VAlO<sub>4</sub> (space group C2/m) / r²SCAN+rVV10 / density: 3.73 g cm⁻³ / ΔE vs. competing phases: -28 meV per atom / cohesive energy per atom: 6.24 eV atom⁻¹
BaCsF<sub>3</sub> (space group Pnma) / r²SCAN+U ΔSCF, scaled to measurement / est. lowest Eu(II) 4f-to-5d transition energy in absorption: 3.06 eV
PbOF (space group P-4m2) / HSE / theoretical electronic band gap: 0.79 eV
LaLiGe (space group P-62m), (11-20) surface / GGA-PBE / surface energy σ: 1.00 J/m2
rock-salt LiH, ion: H, by: vacancy / the learned potential PET-MAD (on structures that it relaxed and DFT didn't) / activation energy for H vacancy hopping (machine-learned force field): 0.61 eV / H vacancy migration barrier for 3D diffusion (machine-learning potential): 0.61 eV
Be<sub>4</sub>YCsN<sub>4</sub> (space group P4/nbm) / r²SCAN+rVV10 / formation energy per atom: -1.25 eV atom⁻¹
TaNa<sub>3</sub>Te<sub>4</sub> (space group P-43m) / r²SCAN+rVV10 / net magnetic moment μ: 0.00 μB/atom
CsSbO<sub>3</sub> (space group R-3) / HSE / theoretical electronic band gap: 4.11 eV